Crystal	Functional	Shortest center-to-ligand In-Si distance [Å]	Maximum centre–ligand In–Si bond distance [Å]	Intrinsic atomic orbital charge on the central In [e]	Q_Bader of the central In [e]	Separation of the two central atoms [Å]
gaseous [In(SiH3)3]2	PBE0-D3(BJ)	2.566	2.851	0.04	0.33	2.958